Calculated properties

Q: What does GGA-PBEsol give for a Ca-on-vanadium substitution in A15 PdV₃ (4.17% Ca doping)?
A: The electronic density of states near the Fermi level (within about 0.4 eV) is 1.241 states/eV per atom.

Task: estimate the BLYP result for a neutral Ca vacancy (13-fold site) in Ca9Bi3N2 in P-3m1 (28-atom cell).
Answer: electronic density of states near the Fermi level (within about 0.4 eV) 0.167 states/eV per atom

Task: estimate the HSE06 hybrid DFT result for a neutral Sc vacancy in a sheet of ScTe₃ (32-atom simulation cell) (remark: doubtful).
Answer: electronic density of states near the Fermi level (within about 0.4 eV) 0.342 states/eV per atom

Task: estimate the r2SCAN+rVV10 result for a Ru-on-Co substitution (9-fold site) in ZnCoZr in P31m, No. 157 (site fraction 1/9).
Answer: electronic density of states near the Fermi level (within about 0.4 eV) 0.811 states/eV per atom

Task: estimate the HSE06 hybrid DFT result for InCu₂ in Fd-3m, No. 227 (remark: doubtful).
Answer: electronic density of states near the Fermi level (within about 0.4 eV) 0.228 states/eV per atom

Q: What does GGA-PBEsol give for Ru substituting for Fe (site 3 of 3) in MnFe3B4 in Pmm2 (1 in 12)?
A: The electronic density of states near the Fermi level (within about 0.4 eV) is 0.680 states/eV per atom, the spin polarisation near the Fermi level is -35.07 %, the total spin magnetic moment of the cell is 20.43 μB and the largest on-site spin moment is 1.686 μB.

Q: What does r2SCAN+SOC give for a neutral Ti vacancy in Al₅W₂Ti in P4/mmm, No. 123 (32-atom simulation cell)?
A: The electronic density of states near the Fermi level (within about 0.4 eV) is 0.482 states/eV per atom.

Task: estimate the r2SCAN meta-GGA result for a neutral C vacancy in Ti2C in P-3m1 (27-atom cell).
Answer: electronic density of states near the Fermi level (within about 0.4 eV) 0.846 states/eV per atom

Q: What does r2SCAN meta-GGA give for a neutral Mn-on-Ag antisite in MnAgAl2 in P4/mmm (32-atom cell)?
A: The electronic density of states near the Fermi level (within about 0.4 eV) is 0.387 states/eV per atom, the spin polarisation near the Fermi level is -21.07 %, the total spin magnetic moment of the cell is 27.23 μB and the largest on-site spin moment is 3.838 μB.

Task: estimate the HSE06 hybrid DFT result for Sn₂RhHf₆ in P-62m, No. 189.
Answer: electronic density of states near the Fermi level (within about 0.4 eV) 0.592 states/eV per atom

Q: What does SG4 give for La6IrCo in P-1?
A: The electronic density of states near the Fermi level (within about 0.4 eV) is 1.130 states/eV per atom.

Q: What does HSE06 hybrid DFT give for a Si-on-N substitution (6-fold site) in WZnN₂ in P6₃mc, No. 186 (6.25% Si doping)?
A: The electronic density of states near the Fermi level (within about 0.4 eV) is 0.061 states/eV per atom.